| Compound | Space group | Functional | Formation energy per atom [eV atom⁻¹] |
|---|---|---|---|
| IrPdSi | P4/nmm, no. 129 | r2SCAN-L | -0.28 |